{"formula": "underdense amorphous InGaZnO4 of density 5.24 g/cm³", "case": "O atom (bonded to 2 Ga and 1 Zn at 1.81 to 1.97 Å), melt-quench model no. 8, without defects", "xc": "LAK on r2SCAN geometries", "remark": "such values missed their lab check; a learned potential made the glass; the sign means little, as η is near 1", "C_Q (e²qQ/h) of ¹⁷O [MHz]": 4.03}